Compound & Space group & Case & Functional & Remark & Result \\
\hline
ScIn2N3 & Immm & (010) surface, 4.6 Å film & r²SCAN & - & surface energy 1.0 J/m² \\
germanium telluride & R-3m & - & LDA & - & electronic density of states near the Fermi level (within about 0.2 eV) 0.068 states/eV per atom \\
ZnPVO5 & C2/c & - & r²SCAN & doubtful & calculated maximum gap around the Fermi energy 1.771 eV \\
pyroxene-type GaBiO3(0 0 1) surface & - & film 9.9 angstroms in thickness & PBEsol & - & electron affinity 2.7 eV \\
Sn7Ge6Si3 & P3m1 & neutral Sn-on-Ge antisite (site 5 of 6), 48-atom cell & HISS & - & electronic density of states near the Fermi level (within about 0.4 eV) 0.079 states/eV per atom \\
NiCoPd2Sb8 & P-1 & - & r2SCAN+rVV10 & - & electronic density of states near the Fermi level (within about 0.4 eV) 0.416 states/eV per atom; mixing energy relative to PdNiSb4 and PdCoSb4 in the P21/c structure -1.516 meV per atom \\
NbTaCs6Po8 & P-43m & - & LAK & doubtful: it includes the strain energy of another functional's geometry & mixing energy relative to Cs3TaPo4 and Cs3NbPo4 in the I-43m structure 0.019 meV per atom \\
NiCo4Fe3B4 & Amm2 & - & HISS & - & electronic density of states near the Fermi level (within about 0.4 eV) 0.173 states/eV per atom; spin polarization P close to the Fermi level 23.55 %; largest local magnetic moment (spin contribution) 3.208 μB \\
PbCs2Cl2Br2(1 0 0) surface & I4/mmm & film 14.0 angstroms in thickness & LDA & - & calculated minimum direct band gap 2.664 eV \\
SrMgPd & Pnma & (100) surface, 7.5 Å film & r²SCAN & - & electronic density of states near the Fermi level (within about 0.2 eV) 0.411 states/eV per atom \\
Sn3Ge5Se5Te3 & Pm & neutral Sn vacancy (next to 2 Se and 1 Te), 32-atom cell, from the pure elements & rVV10 & - & defect formation enthalpy ΔH_f 1.7 eV \\
HfZr2Rh2NiAl3 & Amm2 & (010) surface, 18.2 Å film & r²SCAN & - & surface energy 2.2 J/m² \\